[DFT-PBEsol] orthorhombic SrCaAuAl (Amm2): volume = 28.2 Å³/atom